Computed values

Task: estimate the r²SCAN+rVV10 result for a single adatom of Mo at a step of type A (square microfacet) on Au(111) (remark: this method missed its lab check on metal adatoms; one such structure, met by chance).
Answer: adsorption energy from the free atom, once it has entered or rearranged the surface -4.517 eV

Task: estimate the r²SCAN+rVV10 result for an isolated Cu atom on 2×1-reconstructed Ge(100) with each dimer atom capped by one H (remark: this method missed its lab check on metal adatoms; may depend on the cell and k-mesh; one such structure, met by chance).
Answer: adsorption energy from the free atom, once it has entered or rearranged the surface -2.141 eV

Q: What does DFT-PBEsol give for a single Al adatom at an W-substituted A-type step of Al(111), with every second edge atom replaced by W (remark: the same calculation in r2SCAN+rVV10 missed its lab check on metal adatoms; probably depends on the cell's size; the added element's arrangement is assumed; one such structure, met by chance)?
A: The adsorption energy from the free atom, once it has entered or rearranged the surface is -4.245 eV.

Task: estimate the r²SCAN+rVV10 result for a single Mn adatom on bare GaN(10-10) (remark: this method missed its lab check on metal adatoms; one such structure, met by chance).
Answer: adsorption energy from the free atom, once it has entered or rearranged the surface -3.111 eV

Q: What does r²SCAN+rVV10 give for Ti adatom on monolayer MoS₂, biaxial tensile strain ε = 1.5%, single-adatom limit (remark: this method missed its lab check on metal adatoms; functionals disagree on its spin; one such structure, met by chance)?
A: The adsorption energy from the free atom, once it has entered or rearranged the surface is -3.159 eV.